Computed values

When a (110)-oriented surface of lanthanum yttrium aluminum oxide (La3Y2Al3O12) (Ia-3d) is calculated with r2SCAN, the ionization potential is 4.2 eV.

When As2Ba6Ca2Te5 (R-3m) is calculated with r²SCAN+rVV10, the density is 4.74 g/cm³, the energy above competing phases is 2 meV/atom and the cohesive energy is 4.31 eV/atom.

We ran r2SCAN on cesium copper sulfide (CsCuS4) (P212121) and found that its energy of formation is -0.5 eV per atom.

When C5Hf6O (C2/m) is calculated with r2SCAN, the energy of formation is -1.4 eV per atom.

When the (2-1-13) surface of InMo3Re3Te6Se2 (R3) is calculated with r²SCAN+rVV10, the surface energy is 0.5 J/m².

When UHf3C4 (R-3m) is calculated with r2SCAN, the density is 12.88 g/cm³, the energy above competing phases is 10 meV/atom, the cohesive energy is 7.75 eV/atom and the states at Fermi level is 0.34 per eV per atom.

When cesium neodymium telluride (CsNdTe2) (R-3m) is calculated with HSE06 (remark: 4f levels left out), the computed band gap is 1.9 eV.

We ran the study of adsorption in HSE06+D4 (starting from r²SCAN's structures) on the (0001) surface of Co10Ni3Si30 (R-3m) and found that its adsorption energy of H by HSE06+D4 is -0.41 eV, its adsorption energy of S by HSE06+D4 is -0.30 eV and its adsorption energy of H less that of S by HSE06+D4 is -0.11 eV.

We ran r2SCAN on C3NTi4 (Pm-3m) and found that its energy of formation is -1.3 eV per atom.

As measured, Tl2Te (C2/c) has a formation enthalpy of -0.318 eV/atom (298 K). We ran PBEsol on Tl2Te (Fm-3m) and found that its energy of formation is -0.2 eV per atom.

When a (0001)-oriented surface of lithium calcium sulfide (Li2CaS2) (P-3m1) is calculated with r²SCAN+rVV10, the semilocal ionisation energy is 4.58 eV and the semilocal electron affinity is 0.86 eV.

We ran r²SCAN+rVV10 on rubidium magnesium tin selenide (Rb2MgSnSe4) (I-42m) and found that its bulk modulus is 25 GPa.

When a (100)-oriented surface of molybdenum nitride (Mo3N) (Amm2) is calculated with r2SCAN, the surface energy is 2.1 J/m².

We ran r2SCAN on hafnium titanium carbide (HfTi3C4) (Pm-3m) and found that its shear modulus is 190 GPa and its Young's modulus is 456 GPa.

We ran r2SCAN on titanium lead carbide (Ti4PbC3) (R-3m) and found that its net moment is 0.0 μB per atom.

We ran r2SCAN on intermetallic Ni13Ir3 (Amm2) and found that its density is 12.21 g/cm³, its energy above competing phases is 27 meV/atom, its cohesive energy is 5.10 eV/atom and its states at Fermi level is 1.18 per eV per atom.